1. Rh5Ti4Zn in P4/mmm: r2SCAN unscreened Drude plasma energy 4.21 eV, smallest principal value of unscreened ħω_p 1.49 eV, lowest plasmon energy 11.54 eV, solar absorptance of an opaque sample 46 %, visible transmittance T_vis at a film thickness of 10 nm 25 %, bandwidth of hyperbolic dispersion 0.00 eV
2. CuYZn4 in Pmma: r2SCAN R at λ = 450 nm 58 %, R at λ = 550 nm 56 %, R at λ = 633 nm 59 %, R at λ = 650 nm 58 %
3. BHfRh3 in Pm-3m: r2SCAN V/N 13.8 Å³ per atom
4. La2Rh4BiSb3 in P-4m2, 121Sb Mössbauer spectrum: r2SCAN average isomer shift relative to InSb 1.72 mm/s
5. MnPd4Zn3 in Pmmm: r2SCAN V/N 14.2 Å³ per atom
6. BiCaO6Y2 in R3: r2SCAN magnitude of the Bi quadrupole coupling constant 29.1 MHz, Bi NQR frequency ν_NQR (highest line) 4.85 MHz
7. P2RaSr2 in P-3m1: r2SCAN+rVV10 calculated smallest same-k valence-to-conduction gap with SOC 1.66 eV
8. AgSe2Te in P4/mmm: r2SCAN+rVV10 unscreened Drude plasma energy 6.50 eV, smallest principal value of unscreened ħω_p 5.81 eV, lowest plasmon energy 16.52 eV, localised surface plasmon Q factor (−ε1/ε2) for 633 nm light 3.0, solar absorptance of an opaque sample 15 %, visible transmittance T_vis at a film thickness of 10 nm 38 %
9. Al8In in I4/mmm: r2SCAN V/N 17.0 Å³ per atom
10. RbEuSiS4 in P212121: r2SCAN+rVV10 shortest Si–S distance 2.10 angstrom, shortest Eu–S distance 2.84 angstrom, shortest Rb–S distance 3.30 angstrom
11. Y2Rh3Si in R-3m: r2SCAN density of states at the Fermi energy 0.49 per eV per atom
12. Ta5Al3B in P63/mcm: r2SCAN Re(ε) at 633 nm 7.0, imaginary permittivity ε″ at 633 nm 26
13. TiV5Mo4 in P4/mmm: r2SCAN bandwidth of hyperbolic dispersion 0.00 eV, mean imaginary dielectric constant ε₂ due to interband transitions at wavelengths of 800 to 2500 nm 56
14. Hf2IrCu in P4/mmm: r2SCAN interband imaginary permittivity ε″ at 0.5 eV 35, interband imaginary permittivity ε″ at 0.75 eV 34, interband imaginary permittivity ε″ at 1 eV 33, interband imaginary permittivity ε″ at 1.25 eV 35, interband imaginary permittivity ε″ at 1.5 eV 28, interband imaginary permittivity ε″ at 2 eV 18
15. NiPd14V in P4/mmm: r2SCAN main component Vzz of the EFG tensor at V -1.59 ×10²¹ V/m², electric field gradient asymmetry η at the vanadium nucleus 0.00, magnitude of the V quadrupole coupling constant 2.00 MHz, V NQR frequency ν_NQR (highest line) 0.429 MHz, main component Vzz of the EFG tensor at Ni 8.06 ×10²¹ V/m², electric field gradient asymmetry η at the nickel nucleus 0.00
16. BrInTe in P21/c: r2SCAN+rVV10 mean Bader effective charge QB of In 0.99 e, mean Bader effective charge QB of Te -0.40 e, mean Bader effective charge QB of Br -0.59 e
17. CdHg2S4Zn in I-42m: r2SCAN shifted to the HSE06 gap n(0) 2.56, high-frequency dielectric constant 6.58, refractive index at a wavelength of 589 nm 2.73, static electronic birefringence 0.001, double refraction for 589 nm light 0.045, energy at which direct absorption first reaches 1 per micrometre 1.40 eV
18. TiPd2Pt in P4/mmm: r2SCAN CIELAB lightness 85, a* -3, CIE 1976 b* coordinate 5, CIE 1976 a,b chroma 6
19. rock-salt SeSn: r2SCAN+rVV10 mean Bader effective charge QB of Sn 0.91 e, mean Bader effective charge QB of Se -0.91 e
20. IrSiTb in Pnma: r2SCAN interband imaginary permittivity ε″ at 3 eV 13, interband imaginary permittivity ε″ at 5 eV 8.9
21. InRh4Sc2Zn in P4/mmm: r2SCAN CIELAB lightness 74, a* 9, CIE 1976 b* coordinate 4, CIE 1976 a,b chroma 10
22. Ni2TaZr3 in Fmm2: r2SCAN formation energy per atom -0.26 eV/atom
23. Co2CrS4 in Imma: r2SCAN energy above the convex hull 35 meV per atom, atomisation energy per atom 4.24 eV/atom, ρ 4.35 g/cm^3
24. Br9CaMg2Rb3 in P-3m1: r2SCAN+rVV10 magnitude of the Mg quadrupole coupling constant 0.133 MHz, Mg NQR frequency ν_NQR (highest line) 0.040 MHz
25. Ni5Rh2W in C2/m: r2SCAN mean Bader effective charge QB of W 0.97 e, mean Bader effective charge QB of Ni -0.01 e, mean Bader effective charge QB of Rh -0.46 e
26. NiNTe in P21/c: r2SCAN+rVV10 44 component of the elastic stiffness tensor in Voigt notation 25.7 GPa, 55 component of the elastic stiffness tensor in Voigt notation 9.4 GPa, 66 component of the elastic stiffness tensor in Voigt notation 5.3 GPa, 15 component of the elastic stiffness tensor in Voigt notation -4.3 GPa, 25 component of the elastic stiffness tensor in Voigt notation -4.6 GPa, 35 component of the elastic stiffness tensor in Voigt notation 0.6 GPa
27. CoIrSb2Ti2 in Pm: r2SCAN shifted to the HSE06 gap calculated onset–gap separation (E_onset − E_gap) 0.55 eV, energy at which direct absorption first reaches 10 per micrometre 2.13 eV, direct contribution to the absorption coefficient at 589 nm 9.3 per μm, theoretical maximum power conversion efficiency of a 0.5 μm thick solar cell from direct absorption 18.4 %
28. B2SbTi5 in I4/mcm: r2SCAN formation energy per atom -0.60 eV/atom
29. BrCa2N in R-3m: r2SCAN main component Vzz of the EFG tensor at Ca 1.96 ×10²¹ V/m², electric field gradient asymmetry η at the calcium nucleus 0.00, magnitude of the Ca quadrupole coupling constant 1.93 MHz, Ca NQR frequency ν_NQR (highest line) 0.413 MHz, main component Vzz of the EFG tensor at N 0.97 ×10²¹ V/m², electric field gradient asymmetry η at the nitrogen nucleus 0.00
30. AlBiO6Rh in P-31c: r2SCAN Js 0.12 T, DOS spin polarization at EF -95 %
31. Cu2IrO9Sr3 in P-3m1: r2SCAN d ln M/d ln V -0.48, incompressibility K 151 GPa
32. AuRhY2 in Amm2: r2SCAN formation energy per atom -0.89 eV/atom